formula; space group; case; theory; remark; result
InAsO4; I4_1/a, no. 88; -; DFT-r2SCAN; without LO-TO splitting; highest zone-center phonon frequency 812 cm-1
SrAgNiZn; R3m, no. 160; -; BEEF-vdW; -; formation energy -0.13 eV/atom
BaSrS2O8; R-3; on the lattice of BaSrSe2O8; DFT-PBEsol; -; "lowest optical phonon at the zone centre (negative if imaginary) 37.25 cm⁻¹; mean electronic relative permittivity 2.651; long-wavelength refractive index (mean over directions) 1.628; birefringence (extraordinary less ordinary index) -0.030"
Cs2SeN2; R-3m; -; SCAN; -; formation energy -0.78 eV/atom